## InCoRuZr (F4̄3m, #216)
GGA-PBEsol results
lowest q = 0 optical phonon frequency ν_opt (minus sign if imaginary): 190.9 cm-1

## C40 TiSi₂, +0.5% uniaxial strain parallel to [11̄00]
v2-sregTM results
calculated electronic band gap: 0.0 eV
measured: unstrained TiSi2 (ε): band gap 0 eV (metallic, no gap)

## ordered Sn₀.₅Si₂.₅N₄ (Pm, #6)
MGGAC results
hole effective mass (harmonic mean over directions): 1.214 m₀
median of the optical transition energies: 10.65 eV

## C12H12Cl4AuN2 (P-1)
rVV10 results
N(E) within ~0.4 eV of E_F: 0.112 states/eV per atom

## Ti₅Co₆Nb (Cmmm, #65)
PBEsol+DMFT results
calculated electronic band gap: 0.0 eV

## InCu₃AuPd (P3m1, #156)
PET-OMat-S (machine-learned potential) results
lowest q = 0 optical phonon frequency ν_opt (minus sign if imaginary): 59.12 cm-1

## BaGe2Te3 (P-3m1), on the lattice of BaSn2Te3
B1WC results
calculated min. direct gap: 1.718 eV

## Ti2FeIr2PdAl2 (P-4m2)
r2SCAN meta-GGA results
N(E) within ~0.2 eV of E_F: 0.423 states/eV per atom
near-E_F spin polarization: 29.96 %
highest spin magnetic moment among all atomic sites: 1.619 Bohr magnetons